{"compound": "two-atom system of uncharged O and Sr in free space", "system": "lowest electronic state found, classical scattering, repulsive part of the potential, O projectile on a stationary Sr target, lab-frame energy", "method": "scalar-relativistic r2SCAN", "remark": "not checked against measurements", "nuclear stopping cross section (at 118 eV) [eV Å²]": 80.7, "nuclear stopping cross section (at 355 eV) [eV Å²]": 148, "nuclear stopping cross section (at 1183 eV) [eV Å²]": 238, "nuclear stopping cross section (at 3548 eV) [eV Å²]": 316}
{"compound": "an isolated pair of neutral Fe and In atoms", "system": "lowest electronic state found, classical scattering by the repulsive part of the potential, In striking Fe at rest, by laboratory energy", "method": "scalar-relativistic r2SCAN", "remark": "not checked against measurements", "nuclear stopping cross section (at 306 eV) [eV Å²]": 591, "nuclear stopping cross section (at 917 eV) [eV Å²]": 1090, "nuclear stopping cross section (at 3056 eV) [eV Å²]": 1930, "nuclear stopping cross section (at 9168 eV) [eV Å²]": 3110}
{"compound": "two-atom system of uncharged Fe and Te in free space", "system": "lowest electronic state found, classical scattering, repulsive part of the potential, Te projectile on a stationary Fe target, lab-frame energy", "method": "scalar-relativistic r2SCAN", "remark": "not checked against measurements", "nuclear stopping cross section (at 328 eV) [eV Å²]": 619, "nuclear stopping cross section (at 985 eV) [eV Å²]": 1170, "nuclear stopping cross section (at 3285 eV) [eV Å²]": 2080, "nuclear stopping cross section (at 9855 eV) [eV Å²]": 3300}
{"compound": "an isolated pair of neutral Rb and W atoms", "system": "lowest electronic state found, classical scattering by the repulsive part of the potential, W striking Rb at rest, by laboratory energy", "method": "scalar-relativistic r2SCAN", "remark": "not checked against measurements", "nuclear stopping cross section (at 315 eV) [eV Å²]": 697, "nuclear stopping cross section (at 945 eV) [eV Å²]": 1330, "nuclear stopping cross section (at 3151 eV) [eV Å²]": 2490, "nuclear stopping cross section (at 9453 eV) [eV Å²]": 4140}
{"compound": "two-atom system of uncharged Ar and V in free space", "system": "lowest electronic state found, classical scattering, repulsive part of the potential, Ar projectile on a stationary V target, lab-frame energy", "method": "scalar-relativistic r2SCAN", "remark": "not checked against measurements", "nuclear stopping cross section (at 178 eV) [eV Å²]": 296, "nuclear stopping cross section (at 535 eV) [eV Å²]": 506, "nuclear stopping cross section (at 1784 eV) [eV Å²]": 828, "nuclear stopping cross section (at 5353 eV) [eV Å²]": 1130}
{"compound": "an isolated pair of neutral I and W atoms", "system": "lowest electronic state found, classical scattering by the repulsive part of the potential, W striking I at rest, by laboratory energy", "method": "scalar-relativistic r2SCAN", "remark": "not checked against measurements", "nuclear stopping cross section (at 245 eV) [eV Å²]": 695, "nuclear stopping cross section (at 735 eV) [eV Å²]": 1340, "nuclear stopping cross section (at 2449 eV) [eV Å²]": 2530, "nuclear stopping cross section (at 7346 eV) [eV Å²]": 4260}
{"compound": "two-atom system of uncharged C and Ar in free space", "system": "lowest electronic state found, classical scattering, repulsive part of the potential, Ar projectile on a stationary C target, lab-frame energy", "method": "scalar-relativistic r2SCAN", "remark": "not checked against measurements", "nuclear stopping cross section (at 433 eV) [eV Å²]": 318, "nuclear stopping cross section (at 1298 eV) [eV Å²]": 513, "nuclear stopping cross section (at 4326 eV) [eV Å²]": 676, "nuclear stopping cross section (at 12978 eV) [eV Å²]": 775}
{"compound": "an isolated pair of neutral Sc and Sb atoms", "system": "lowest electronic state found, classical scattering by the repulsive part of the potential, Sc striking Sb at rest, by laboratory energy", "method": "scalar-relativistic r2SCAN", "remark": "not checked against measurements", "nuclear stopping cross section (at 137 eV) [eV Å²]": 256, "nuclear stopping cross section (at 411 eV) [eV Å²]": 458, "nuclear stopping cross section (at 1369 eV) [eV Å²]": 779, "nuclear stopping cross section (at 4108 eV) [eV Å²]": 1180}